[transition-state theory on RPBE with PBEsol's prefactor] single Cu atom adsorbed on a pseudomorphic Rh single layer on Cu(111) (remark: not checked against measurements; the program warned about an electronic state; the added element's arrangement is assumed): rate per path of hopping in the easiest direction (25 °C) = 9.6e+10 s⁻¹